Simulation summary

180° domain wall on (010) in polar orthorhombic (Pca21) ZrO₂, locally Pbca wall with reversed tetragonal pattern and polar layers in register, biaxial strain -2% across the polar axis / r2SCAN+rVV10 / average bond length of Zr in the domain interior: 2.143 angstrom / average length of the bonds formed by Zr at the domain boundary: 2.141 angstrom / average Zr bond length at the saddle point of domain-wall motion: 2.130 angstrom
3C-SiC:Te (F-43m, 1.56% of Si sites, [Te] = 7.6×10²⁰ cm⁻³), periodic dopants in the neutral charge state, lattice vectors of the r2SCAN-relaxed undoped host / r2SCAN (remark: not checked against measurements) / mean lattice strain Δa/a on cell relaxation: 0.202 % / dopant-induced linear strain normalized to dopant density: 2.67 Å³ / computed strain-induced band-gap shift (dopant lattice strain only): 0.004 eV
non-crystalline HfO₂ with 6.7 surface OH groups per square nanometer, reaction WF6 → WF5* + F*, supercell area of 1.19 nm² / rev-vdW-DF2//r2SCAN+rVV10 (remark: r2SCAN+rVV10 missed its lab check on barriers; a higher saddle may lie on the way; includes a rearrangement of the surface; one patch of a glass that a learned potential made; other bonds change too) / reaction barrier from the adsorbed state: 0.66 eV
the gas-phase dissociative ionization e⁻ + SiH3(NHMe) → SiH3 + NHMe⁺ (rearranged) + 2 e⁻ / PBE0-D3(BJ)//ωB97X-D3(BJ) (remark: not checked against measurements) / thermochemical onset at 0 K: 9.97 eV
amorphous InGaZnO_x (In/Ga/Zn molar ratio 5/1/3), O atom (bonded to 2 In and 1 Ga; 3.85 Å from the defect) at interstitial H (charge -1; as a hydroxyl; nearest metals Zn at 2.4 Å, Ga at 2.5 Å, In at 2.6 Å, In at 2.7 Å and In at 2.8 Å) / r2SCAN (remark: such values missed their lab check; a learned potential made the glass; metals trap two of the electrons, and in HSE06 such forms are almost never as stable as charge +1) / ¹⁷O quadrupole coupling C_Q (eQV_zz/h): 4.42 MHz / quadrupolar asymmetry parameter ηQ: 0.81
β-Ga₂O₃ (space group C2/m, monoclinic), Co on the Ga site (CoGa), charge -1, spin 3/2, on the Ga site with 6 O at a mean 2.00 Å, about Cs symmetry, nucleus: O with 3 Ga at 1.84 to 2.03 Å and 1 Co at 2.09 Å, 2.09 Å from the atom with the most spin, mean of 3 alike / DD-PBE0 on HSE06 geometries / Fermi contact hyperfine coupling a_iso of ¹⁷O: -11.8 MHz / ¹⁷O axial hyperfine parameter b with A∥ = a + 2b: -2.43 MHz / net spin within the atom's Voronoi cell: 0.033 electrons
amorphous InGaZnO_x (In/Ga/Zn molar ratio 2/1/2), O atom (neighbours Zn at 1.93 Å (which has 4 O), Zn at 2.02 Å (4 O), Zn at 2.05 Å (4 O), In at 2.26 Å (5 O); 3.93 Å from the defect) at an O vacancy holding one H (charge -1; as H on metal; the missing O was bonded to 3 In and 1 Ga; nearest metals Ga at 1.6 Å, In at 2.2 Å, In at 2.4 Å, In at 2.5 Å and Ga at 3.4 Å) / HSE06 on r2SCAN geometries (remark: such values missed their lab check; a learned potential made the glass; the structure isn't a minimum in HSE06; it may ionize in a larger cell; metals trap two of the electrons, and in HSE06 such forms are almost never as stable as charge +1; the sign means little, as η is near 1) / ¹⁷O quadrupole coupling C_Q (eQV_zz/h): -2.83 MHz / quadrupolar asymmetry parameter ηQ: 0.77
bare W(110), (cyclopentadienyl)tris(dimethylamido)hafnium adsorbed on a full inhibitor layer of acetic acid (bound by AcOH → C2H3O2* + ½ H2; 7.4 per nm²), less one molecule per cell,, 1.48 nm² cell, gas at 10 Pa / transition-state theory on r2SCAN+rVV10 (remark: not checked against measurements; with estimated vibrations) / base-10 logarithm of the equilibrium fractional coverage of the intact adsorbate at 250 °C, without reactions: -11.2
CH₃C(CH₃)CH₃(ads) → CH₃C(CH₂)CH₃(ads) + H(ads) on ε-TaN(101̄1) (N termination) / harmonic transition-state theory on optB88-vdW//rev-vdW-DF2 (remark: the same calculation in rev-vdW-DF2 missed its lab check on barriers) / log10(kf/s⁻¹) at 200 °C: 12.5 / log10(kf/s⁻¹) at 300 °C: 12.6 / log10(kf/s⁻¹) at 400 °C: 12.7 / 300 °C reverse rate constant per site at unit coverages, log10(k/s⁻¹): 2.5
decomposition of adsorbed RuF to Ru and F adatoms on Ru(0001) precovered with 3.9 × 10¹⁴ C atoms/cm², A = 1.02 nm² / RPBE//rev-vdW-DF2 (remark: the search may have missed a lower arrangement of the layer) / activation energy (Ea) relative to the adsorbed reactant state: 1.33 eV / reverse Ea relative to isolated adsorbed products: 0.15 eV / change in transition-state energy from the clean surface, with both energies relative to the gas: 0.15 eV
zinc-blende Ge₀.₅Si₀.₅ (space group F4̄3m, cubic), Ca on the Si site (CaSi), modeled as ordered, uncharged defect, with off-centering of the calcium atom / PBEsol (partly with r2SCAN force constants) + T-matrix (remark: not checked against measurements; rough, as its electronic state depends on the k-points; the real, disordered material conducts heat much less well; rough, as an atom is too loosely held to be harmonic; rough, as it relaxed to another structure than r2SCAN's; that move may be an artifact of one k-point; rough, as its distortion may be an artifact of one k-point; sensitive to a small gap between the defect's levels) / phonon frequency at the scattering resonance: 1.3 THz
reaction of MoO₂Cl₂ with SiHCl₃ to form MoO₂(SiCl₃)Cl and HCl in the gas phase / ωB97X-D3(BJ) (remark: a species has a lower, rearranged form) / Mo-Si distance (new bond, first product): 2.53 angstrom / Mayer bond order between the newly bonded Mo and Si atoms in the first product: 0.89 / Hirshfeld partial charge on the Mo atom of the first product: 0.77 e
N on O's site in a stack of amorphous Ta2O5 between TiN(001) electrodes with 5.2 more O per nm², 2.0 Å from the electrode's outer plane at interface 1, at a site bonded to 1 Ta + 1 Ti, 8.6×10¹³ per cm² / HSE06 (remark: one site in one model; only its sign was checked against measurements) / change in electron barrier height, ΔΦB,n (positive = higher EWF): 0.09 eV
O at an interstitial site in amorphous In-Ga oxide (In:Ga = 1:5 at. ratio), site relaxing to a peroxide at q = 0, d(O–Ga) = 1.88 Å and d(O–In) = 2.13 Å on the first O, d(O–Ga) = 1.96, 1.98 Å on the second / DD-PBE0 (remark: a learned potential made the glass; not checked against measurements, and a related check on crystals missed; one site in one model) / (0/2-) CTL below the CBM: 1.79 eV / (0/2-) CTL above the VBM: 2.59 eV
zinc-blende GaSb (space group F4̄3m, cubic), Ge on the Ga site (GeGa), defects of charge +1 at 1×10²⁰ cm⁻³, 300 K, single-mode relaxation time approximation, no scattering by free electrons or holes / r2SCAN + T-matrix and Boltzmann transport (remark: this method missed its lab check on dopants that give free carriers; the defect's scattering is probably a little low; the change in the bonds probably reaches beyond the atoms calculated) / frequency below which phonons contribute 50% of κL: 1.2 THz / MFP at the 50% point of the phonon thermal conductivity accumulation function: 590 nm
aqueous reaction of water with the SiO₂ model cluster Si(OSiH₃)₂(OH)-OSiH₃ that breaks the Si–O bond, associative pathway in pure water, 3 extra explicit H2O / PBE0-D3(BJ)/SMD//B3LYP-D4 (remark: this method missed its lab check) / Gibbs free energy of the reactant complex relative to the separated reactants at 25 °C: 14.0 kJ mol⁻¹ / G(TS1) − G(separated reactants) for Si–O formation at 25 °C: 60.9 kJ mol⁻¹ / relative Gibbs energy of intermediate 1 (adduct, 25 °C, separated reactants = 0): 54.8 kJ mol⁻¹ / free energy of intermediate 2 (an adduct) with respect to the isolated reactants at 25 °C: 79.7 kJ mol⁻¹ / G_rel of the 3rd intermediate (adduct, T = 25 °C, zero at isolated reactants): 71.9 kJ mol⁻¹ / ΔG(isolated reactants → Si–O cleavage TS4) at 25 °C: 78.0 kJ mol⁻¹